| Formula | Space group | Case | Functional | Remark | Result |
|---|---|---|---|---|---|
| TaH2 | - | (111) film, about 10 Å thick, with Cl for the outermost H | GGA-PBEsol | - | electron work function 3.6 eV |
| Hf3TiAl8 | R3m | Sc substituting for Ti, 1 in 4 | r²SCAN | - | a-axis lattice constant 5.237 Å; unit-cell edge length c 25.65 Å; average distance from the dopant site to its 16 nearest neighbors 3.119 Å; volume change per atom 0.694 % |
| Ag2Ni7 | P-31m | neutral missing Ni atom (next to 6 Ag and 6 Ni), 27-atom cell | GGA-PBEsol | doubtful | M_tot per cell 11.46 Bohr magnetons |
| AuGaSe2 | Pna2_1 | - | DFT-LDA | doubtful: it includes the strain energy of another functional's geometry | ΔHf -0.3 eV atom⁻¹ |